Computed values

- clean Si(100)-p(2×2) with buckled dimers, surface Si atom (bonded to 3 Si, and to In of the adsorbate; 0.2 Å below the adsorbate-free surface's top heavy atom; one of 2 alike) beside intact adsorbed InCl3, adsorbate coverage of 0.85 per nm²: HSE06 ΔSCF on r2SCAN+rVV10 geometries (remark: its lab check passed, but had no case like this; partly dissociated, with a bond stretched by over 18%; at best metastable, as a reacted form is lower) Si 2p3/2 XPS binding energy referred to the vacuum level of the surface before adsorption and calibrated to a single measured peak 104.23 eV, XPS chemical shift of Si 2p3/2 from the substrate component -0.06 eV
- amorphous SiO<sub>2</sub> with 4.1 F atoms/nm², surface Si atom (bonded to 4 O, and to N of the adsorbate; 3.0 Å below the adsorbate-free surface's top heavy atom) beside intact adsorbed imidazole, adsorbate coverage of 0.69 per nm²: PBEsol ΔSCF on r2SCAN+rVV10 geometries (remark: its lab check passed, but had no case like this; one small patch, and a learned potential made the glass; the surface is metastable, as it has a lower form) Si 2p3/2 XPS binding energy referred to the vacuum level of the surface before adsorption and calibrated to a single measured peak 108.96 eV, XPS chemical shift of Si 2p3/2 from the substrate component -0.29 eV
- bare (010) surface of NiSi (space group Pnma, b < a and b < c), surface Si atom (bonded to 4 Ni and Si, and to Cl and Mo of the adsorbate; 0.1 Å above the adsorbate-free surface's top heavy atom) beside intact adsorbed MoO2Cl2, adsorbate coverage of 0.89 per nm²: RPBE ΔSCF on r2SCAN+rVV10 geometries (remark: its lab check passed, but had no case like this; the thin slab distorts; the surface is metastable, as it has a lower form) Si 2p3/2 binding energy (referenced to the Fermi level, calibrated to one measured line) 100.07 eV, XPS chemical shift of Si 2p3/2 from the substrate component 0.40 eV